DFT results

[r²SCAN+rVV10] bare β-Si3N4(0001), band of the symmetric Si-N stretch of N bonded to Hf and two Si (mixed with the skeletal bend at Si bonded to Cl, Hf and three N; one mode per cell) at the reacting site after the step HfCl4 → HfCl3* + Cl*, 1.5 nm² cell (remark: not checked against measurements; the product may have lower forms; less sure, as it couples to atoms that were held): infrared intensity I⊥ (per cell, field perpendicular to the surface plane) = 130 km/mol
[transition-state theory on rev-vdW-DF2//r²SCAN+rVV10] bare W(110) surface, reaction Mo(PhEt)2 → C16H19Mo* + H* (by C-H scission; Mo(PhEt)2 = bis(ethylbenzene)molybdenum) at a full inhibitor layer of trimethoxy(propyl)silane (bound by Si(nPr)(OMe)3 → SiC5H13O2* + CH2O* + ½ H2; 2.0 per nm²), less one molecule per cell,, 1.48 nm² supercell, gas pressure 10 Pa (remark: not checked against measurements; from a constrained structure, not a true saddle; the reference layer relaxed to a lower form; with estimated vibrations): lg(r_net / s⁻¹) per site, competing pathways excluded, T = 150 °C = 4.2, lg(r_net / s⁻¹) per site, competing pathways excluded, T = 250 °C = 4.1, lg(r_net / s⁻¹) per site, competing pathways excluded, T = 350 °C = 4.1
[B2GP-PLYP-D3(BJ)//ωB97X-D3(BJ)] the gas-phase dissociative electron attachment e⁻ + CHClBrI → CHBrI + Cl⁻ (remark: not checked against measurements): thermochemical onset at 0 K = -0.42 eV
[HSE06-D3(BJ)//r²SCAN+rVV10] noncrystalline SiO2 surface with 4.1 OH per 100 Å², etch step (*O)3SiF + COF2(g) → (*O)2SiF2 + *OCOF (COF2 breaking the Si-O back bond), attack on the 1.63 Å bond of the Si with pre-reaction bonds to F (1.58 Å) and O (1.60, 1.61, 1.63 Å), in a cell of 1.45 nm² (remark: r2SCAN+rVV10 missed its lab check on barriers; one patch of a glass that a learned potential made; one site of one small amorphous model; the reference surface relaxed to a lower form; the surface is metastable, as it has a lower form): Ea (from the adsorbed state) = 2.08 eV, E(TS) − E(separated reactants) = 1.68 eV, reverse barrier = 3.35 eV, overall activation energy (maximum energy increase from any state to any subsequent state) = 2.08 eV
[DFT-PBEsol] B at the coincidence interface of Ru(0001) with Al-terminated α-Al2O3(0001), one impurity atom per 0.76 nm², near-coincidence match of 3:1 surface cells, in-plane rotation 30°, misfit accommodated by straining Al2O3 -1.6% and -1.6% (remark: the same calculation in r2SCAN missed its lab check; an idealized interface, with no sites tried inside the Al2O3; the cell's two interfaces act on each other across the thin layer; a lower structure may exist): Rice-Wang change in cleavage work per impurity atom (negative when embrittling), impurity left on the Ru side of the cleaved interface = -0.64 eV
[RPBE ΔSCF on r²SCAN+rVV10 geometries] bare RuAl(110) surface, Ga atom (in CH3Ga; bonded to C, and to 2 Ru of the surface) of reacted GaMe3 (split into CH3Ga (on Ru), CH3 (on Ru) and CH3 (on Al and Ru)), at a coverage of 1.00/nm² (remark: not checked against measurements; other products may be lower): core-level Ga 2p3/2 binding-energy shift (relative to Ga bonded to 3 C in gaseous GaMe3, after adding the adsorbate-free surface's work function) = -2.27 eV
[ωB97M-V//ωB97X-D3(BJ)] gas-phase dissociation LaCl2(NHMe) → LaCl2 + NHMe (remark: not checked against measurements): BDE at 0 K = 4.00 eV
[ωB97M-V/SMD//B3LYP-D4] Ge–H bond cleavage by F⁻ in the germanium cluster model GeH(GeH3)2–H in aqueous solution, 3 additional explicit water molecules, 1 M etchant, direct pathway without adduct formation (remark: this method missed its lab check; ωB97M-V's barriers for Ge and SiGe are far above those from measured etch rates): activation free energy at 25 °C (largest rise from the reactants or any earlier minimum) = 175.8 kJ mol⁻¹, log10 of the pseudo-first-order Eyring rate constant per bond in s⁻¹ at 25 °C and 1 mol/L etchant = -18.0, log10 of the dilute-limit bimolecular TST rate constant per bond in M⁻¹ s⁻¹ at 25 °C = -18.0
[rev-vdW-DF2] an adlayer of atomic H on Si/Ti-terminated C54-TiSi2(131) (axes a < b < c), 1.11 nm² cell (remark: not checked against measurements; the surface itself rearranges): E_form per adsorbate (mean, 21.7 nm⁻², H2(g) reference) = -0.10 eV, E_form per adsorbate (mean, 23.5 nm⁻², H2(g) reference) = -0.06 eV
[harmonic transition-state theory on RPBE//rev-vdW-DF2] the reaction TaF2* → TaF* + F* on Al-terminated Al3Ta(110) (remark: DFT didn't follow the whole path): log10 of the forward rate coefficient in s⁻¹ at 200 °C = 4.4, log10 of the forward rate coefficient in s⁻¹ at 300 °C = 5.8, log10 of the forward rate coefficient in s⁻¹ at 400 °C = 6.8, base-10 logarithm of the per-site reverse rate constant in s⁻¹ at 300 °C and unit coverages = 7.6
[transition-state theory on ωB97M-V//r²SCAN+rVV10] hydroxylated m-ZrO2(-111) slab carrying 4.5 bridging OH per nm², reaction C6H11O* + H2O → C6H12O + OH* at a full inhibitor layer of 3-hexyne (bound by hexyne + H* → C6H11*; 3.0 per nm²), 1.33 nm² supercell, gas pressure 10 Pa (remark: r2SCAN+rVV10 missed its lab check on layers' densities and losses; the top comes before the co-reactant splits): lg(r_net / s⁻¹) per site, competing pathways excluded, T = 150 °C = -5.9, lg(r_net / s⁻¹) per site, competing pathways excluded, T = 250 °C = -3.6, lg(r_net / s⁻¹) per site, competing pathways excluded, T = 350 °C = -2.9, lg(r_net / s⁻¹) per site, competing pathways excluded, T = 450 °C = -2.4
[r²SCAN + SOC + Boltzmann transport with a constant mean free path] InTaS2 (P-6m2), r²SCAN geometry (remark: the same calculation in r2SCAN missed its lab check; a component's sign depends on the scattering that is assumed; so anisotropic that a polycrystal's value can lie far from the mean): initial slope dρ_H/dB of the ordinary Hall resistivity for B ∥ a at 295 K (negative if electron-like) = 5.04 ×10⁻¹⁰ m³/C, ordinary Hall coefficient R0 in the low-field limit (T = 295 K, H ∥ c, negative for electrons) = 1.69 ×10⁻¹⁰ m³/C, orientationally averaged weak-field ordinary Hall coefficient at 295 K = 3.93 ×10⁻¹⁰ m³/C
[ωB97X-D3(BJ)] gaseous SnI2⁻, doublet, anion of: tin diiodide: Hirshfeld charge on Sn = -0.18 e, q_Hirshfeld per I atom = -0.41 e, Hirshfeld ρs(Sn) = 0.85, per-atom I Hirshfeld spin population = 0.07
[DD-RSH-CAM] GeSi3 (P-4m2), Mg on Ge's site, an ordered alloy: minimum Mg–Si interatomic distance in charge state 0 = 2.49 Å, displacement of Mg from the lattice site in charge state 0 = 0.04 Å
[DFT-r2SCAN] Ti6Ge5 (Ibam), r2SCAN-optimized geometry with lattice parameters c < a < b: G/A (ballistic) across (001) = 0.443 ×10¹⁵ S/m², G/A (ballistic) across (100) = 0.297 ×10¹⁵ S/m², G/A (ballistic) across (010) = 0.209 ×10¹⁵ S/m², G/A (ballistic) across (110) = 0.288 ×10¹⁵ S/m², G/A (ballistic) across (101) = 0.412 ×10¹⁵ S/m², G/A (ballistic) across (011) = 0.432 ×10¹⁵ S/m²
[r²SCAN+rVV10] antipolar orthorhombic (Pbca) HfO2 with Al on 6.25% of the cation sites and compensating vacancies on 1.56% of the O sites, clamped to the polar phase's (001) plane at +2% biaxial strain, in its own lowest orientation, one quasi-random Hf30Al2O63 cell (remark: not checked against measurements): shortest cell edge in the pseudocubic setting = 4.900 Å, middle pseudocubic lattice parameter = 5.098 Å, longest pseudocubic lattice parameter = 5.327 Å
[DFT-r2SCAN] Si (Fd-3m), Ta on an interstitial site at the Shockley partial with a 30° angle between Burgers vector and dislocation line, Burgers vector 1/6⟨112⟩, line along ⟨110⟩, glide plane (111), core structure: glide set, with its core atoms paired along the line, one defect per 15.4 Å of line: dNN(Ta) at the dislocation core, q = +1 = 2.44 Å, q_Löwdin(Ta) at the dislocation core, defect charge q = +1 = 0.24 e, distance from the dislocation core center to the most stable site, q = +1 = 3.4 Å, Voronoi excess volume, before segregation, of its most favourable core site at charge +1 = 2.3 %
[DFT (LDA)] perovskite SrTiO3:Y,Nb (1 Y_Ti + 1 Nb_Ti per 8 f.u.), stress-free P1 cell, most stable ordering found, pseudocubic frame with a ≤ b ≤ c, single-domain state at 0 K, strain held fixed (remark: the same calculation in r2SCAN+rVV10 missed its lab check; the field probably drives it into or near another form; the cell is polar, so this may be a frozen ferroelectric's response; omits the quantum motion that keeps real SrTiO3 non-polar): dielectric constant along b between fields of ±1 MV/cm = 130, field-induced polarization at 1 MV/cm along the b axis, for the stiffer field polarity = 5.02 μC/cm2, charged energy density for a b-axis field of 1 MV/cm with the dielectrically stiffer polarity = 2.35 J/cm³, b-axis polarisation at 1 MV/cm relative to zero field (softer sense) = 17.81 μC/cm2, dielectric energy density at 1 MV/cm applied in the more easily polarised sense of the b axis = 10.90 J/cm³
[r²SCAN+rVV10] a free-standing (-111) film of 5 cation layers cut from monoclinic (P21/c) Hf0.5Zr0.5O2, Hf and Zr in alternate planes, with 3 H2O taken up on each face per 44 Å² cell (remark: not checked against measurements; sensitive to the arrangement of H): magnitude of the vacuum potential step across the slab = 0.01 eV, ionization energy shift with respect to the bare film (referenced to the bulk band edge, average of both faces) = -1.07 eV
[HISS] InGaZnO4 (P2/m), Al on Zn's site next to a vacancy of O, with its cations ordered, on the O site with 3 In + 1 Zn neighbours at a mean 2.12 Å, net spin 0 μB at charge +3 and 1 μB at charge +2 (remark: one charge is never the lowest (negative U); the pair isn't bound at some charges; such barriers missed their lab check, and real ones can be far lower): classical hole-capture energy barrier from the crossing of the configuration-coordinate curves, initial charge +2 = 1.02 eV
[r²SCAN-D4//ωB97X-D3(BJ)] gas-phase reaction e + IrO2Cl2 → IrO2Cl + Cl⁺ + 2e (remark: not checked against measurements): thermochemical onset at 0 K = 14.73 eV
[r²SCAN+rVV10] porous organosilicate glass (SiCOH) with two methyl groups to three Si (modelled as Si27C18O45H54), one HCl molecule, at one cell's lowest site, centred 2.91 Å from the nearest atom of the undisturbed glass, closest contact H to O 1.86 Å, at rest (remark: the glass is a bond-switching model): highest harmonic frequency from the guest-only partial Hessian = 2610 cm⁻¹, 2nd highest harmonic vibrational wavenumber of the guest in the rigid glass = 520 cm⁻¹, 3rd highest harmonic normal-mode frequency of the gas species with the glass network fixed = 450 cm⁻¹, 4th highest guest harmonic frequency in the frozen-host approximation = 100 cm⁻¹, 5th highest guest harmonic frequency in the frozen-host approximation = 60 cm⁻¹, 6th highest guest harmonic frequency in the frozen-host approximation = 40 cm⁻¹
[ωB97X-D3(BJ)] silyl-transfer reaction Ir(CH2CHCH2)(CO)3 + Si2H6 → Ir(SiH3)(CO)3 + SiH3CH2CHCH2 in the gas phase: entropy of reaction at 298 K and 1 bar = 46.6 J/(mol K), ΔZPE of reaction = -0.8 kJ mol⁻¹
[rev-vdW-DF2] Ta_Cu in CuAl2(001) (θ phase, Al-terminated, site depth 3.5 Å) (remark: a whole plane shifted sideways, so it may depend on the slab's size): height of Ta relative to the top atomic plane of the clean surface = -3.07 Å, shift of Ta from its lattice site = 0.52 Å, Ta–Al nearest-neighbour distance = 2.62 Å, Ta–Cu nearest-neighbour distance = 2.78 Å, Bader net atomic charge Q(Ta) = -0.82 e, greatest distance moved by a host atom = 1.31 Å
[DFT (LDA)] tetragonal (P42/nmc) HfO2:Gd,F with Gd at a cation-site fraction of 6.25% and F at an anion-site fraction of 3.12%, 0 GPa, Hf30Gd2O62F2 quasirandom supercell, single configuration (remark: not checked against measurements; the tetragonal cell is distorted, and is tetragonal only on average): tr(ε∞)/3 = 5.08
[CCSD(T)//PBE0-D3(BJ)] gas-phase reaction SiMe3Cl + H2O → SiMe3(OH) + HCl: ΔH_rxn at 298 K = 8.5 kJ mol⁻¹
[rev-vdW-DF2] pristine Cu(111), ordered monolayer of the phosphonic acid C11H23O3P (R-PO(OH)2 → RPO3H* + ½ H2, R = undec-10-enyl), grafting density 4.55 molecules/nm², 1 per simulation cell (remark: this kind of calculation missed its lab check; such tilts were far too large): chain tilt θt away from the perpendicular to the surface = 38 degrees
[PBE0-D3(BJ)] gaseous AlEt3(PMe3): Al-C bond distance, center to ligand = 1.992 Å, Al-P bond distance, center to ligand = 2.495 Å, IAO partial charge of the central Al atom = 0.84 e, q_Bader(Al), central atom = 2.29 e
[DFT-r2SCAN] S substituting for Si at the Σ3 (112)[1-10] symmetric tilt boundary in fluorite CoSi2, solute replacing Si at 1.2 Å from the GB plane, coverage of 1 atom per 1.04 nm² (remark: not checked against measurements): E_seg relative to a substitutional site in bulk CoSi2 (negative if bound) = -0.10 eV
[r²SCAN ΔSCF on r²SCAN+rVV10 geometries] pristine Ru(0001), C atom (in C2H6ClSi; bonded to 3 H and Si, and to Ru of the surface) of reacted SiMe2Cl2 (split into C2H6ClSi (on Ru) and Cl (on Ru)), at a coverage of 0.99/nm² (remark: not checked against measurements; other products may be lower): core-level C 1s binding-energy shift (relative to C bonded to 3 H and Si in gaseous SiMe2Cl2, after adding the adsorbate-free surface's work function) = -1.78 eV, initial-state part of the C 1s shift (relative to C bonded to 3 H and Si in gaseous SiMe2Cl2, after adding the adsorbate-free surface's work function) = 1.02 eV, final-state (screening) part of the C 1s shift (relative to C bonded to 3 H and Si in gaseous SiMe2Cl2, after adding the adsorbate-free surface's work function) = -2.80 eV
[G0W0 from r²SCAN + r²SCAN relaxation energies] Y3Al5O12 garnet, gallium on the yttrium site (remark: the host's gap may be too narrow; not converged with the cell's size; not checked against measurements): charge-state transition level (0/2-) referenced to the VBM = 5.64 eV
[r²SCAN + SOC + Boltzmann transport with a constant mean free path] La3B2N4 (Immm), r2SCAN-relaxed structure, a < b < c (remark: the same calculation in r2SCAN missed its lab check; so anisotropic that a polycrystal's value can lie far from the mean): apparent carrier density 1/(e·abs(⟨RH⟩)) at 295 K = 1.74 ×10²² cm⁻³, Hall mobility per nanometre of carrier mean free path (T = 295 K) = 0.803 cm² V⁻¹ s⁻¹